First-principles data

PBEsol predicts that a neutral Co vacancy in Mn3Co (I4/mmm) (32-atom cell) (remark: doubtful) has a density of states within about 0.4 eV of the Fermi level of 1.160 states/eV per atom, a spin polarisation near the Fermi level of 11.48 %, a net spin moment of the cell of 5.266 μB and a largest spin moment on one atom of 1.768 μB.
PET-MAD-S 1.6 (machine-learned potential) predicts that rhombohedral MgHg2ZnTe4 (R3m, no. 160) has a shear modulus (Hill average) of 13.80 GPa, a Young's modulus (Hill average) of 37.11 GPa, an elastic constant C11 of 61.74 GPa, an elastic constant C12 of 30.23 GPa, an elastic constant C13 of 25.58 GPa and an elastic constant C33 of 71.70 GPa.
N12 predicts that a Mn substitutional on Zr (Mn_{Zr}) in monoclinic zirconium germanate (C2/c, no. 15) (1 in 4) has a calculated widest gap near the Fermi level of 1.261 eV and a calculated gap between filled and empty levels of 1.261 eV.
PBEsol predicts that neutral antisite Co on the La sublattice (Co_{La}) in tetragonal La2CoNiN (P4/mmm, no. 123) (30-atom cell) has a density of states within about 0.4 eV of the Fermi level of 0.730 states/eV per atom, a spin polarisation near the Fermi level of -9.25 %, a net spin moment of the cell of 1.879 μB and a largest spin moment on one atom of 1.371 μB.
PBEsol predicts that Fr2Ag4Cu2TeS3 (Cm) (remark: doubtful) has an electron effective mass of 0.45 m_e.
HSE06 gives a neutral Ru monovacancy (V_{Ru}) in tetragonal RuPt (P4/nmm, no. 129) (36-atom cell, Ru-rich) (remark: doubtful: it includes the strain energy of another functional's geometry) a formation energy of 2.6 eV.
r2SCAN+D3(BJ) gives the (001) facet of monoclinic NbPt2Pd6 (C2/m, no. 12) (17.7 Å film) a work function of 4.9 eV.
HSE06 gives a neutral C monovacancy (v_{C}) (next to 2 Nb, 3 Ta and 1 V) in monoclinic Ta3NbV2C3 (Cm, no. 8) (27-atom cell, from the pure elements) (remark: doubtful: it includes the strain energy of another functional's geometry) a formation energy of 3.0 eV.
r²SCAN predicts that neutral antisite Pt on the Ca sublattice (Pt_{Ca}) in orthorhombic CaPtAl (Pbcm, no. 57) (24-atom cell) (remark: doubtful: the result may have an error that comes from the set-up or the analysis) has a mean outward shift of the defect site's first shell of neighbours of -0.049 Å.
rev-vdW-DF2 gives trigonal ordered NbTe0.25S1.75 (P3m1, no. 156) a formation energy of -1.1 eV/atom.
PBEsol gives tetragonal LaYMo2O8 (I-4m2, no. 119) (remark: doubtful: the cell and its end members may not have kept one structure) an energy of mixing from LaMoO4 and YMoO4 in the I41/amd structure of 13.53 meV/atom.
LDA gives the (001) facet of monoclinic TiPt2Zn2 (C2/m, no. 12) (8.8 Å film) a work function of 4.5 eV.